DFT results

clean Ru(0001), C atom (bonded to 2 H, C and Si) of intact adsorbed Si(nPr)(OMe)3, adsorbate coverage of 0.63 per nm² by r²SCAN ΔSCF on r²SCAN+rVV10 geometries (remark: its lab check passed, but had no case like this) -> C 1s binding energy (referenced to the Fermi level, calibrated to one measured line) 284.32 eV
VC (Fm-3m), O trapped at a vacancy of C, O next to 6 V, including the vacancy's formation, O taken from H2O with release of H2, removed C referred to the pure element by RPBE on rescaled r²SCAN geometries (remark: not checked against measurements; run without spin, though r2SCAN would give the crystal moments) -> dissolution energy neglecting zero-point vibrations -0.40 eV, solution energy including r2SCAN zero-point energy -0.63 eV
(101) surface of α-cristobalite SiO2 with 4.9 Q³ silanols per nm², reaction Ga-O-H* + Zr(NMe2)4 → Ga-O-Zr(NMe2)3* + HNMe2 (next cycle's ligand exchange; following O-H* + GaMe3 → O-GaMe2* + CH4 and then O-GaMe2* + H2O → O-GaMe(OH)* + CH4 and then O-GaMe(OH)* + H2O → O-Ga(OH)2* + CH4; the grafted Ga is bonded to one O and one OH of the surface), A_cell = 1.63 nm² by transition-state theory on RPBE//r²SCAN+rVV10 (remark: r2SCAN+rVV10 missed its lab check on barriers; a lower path may exist; other bonds change too; the starting surface has a lower form) -> log10 of the rate constant (s⁻¹) for reaction from the adsorbed state at 100 °C 8.7, log10 of the rate constant (s⁻¹) for reaction from the adsorbed state at 200 °C 9.7, log10 of the rate constant (s⁻¹) for reaction from the adsorbed state at 300 °C 10.3, log10 of the rate constant (s⁻¹) for reaction from the adsorbed state at 400 °C 10.7
wurtzite-type Al0.75Sc0.25N doped with hafnium on 4.17% of the cation sites and carbon on 4.17% of the anion sites, stress-free, single Al34Sc12Hf2C2N46 special quasirandom structure, collective polarization reversal through the hexagonal-BN-like intermediate by LDA (remark: the same calculation in r2SCAN+rVV10 missed its lab check; real films switch at far lower fields) -> E_c,int from the path's maximum slope, forward direction 10.2 MV/cm, intrinsic E_c from the steepest slope of the path (backward) 11.0 MV/cm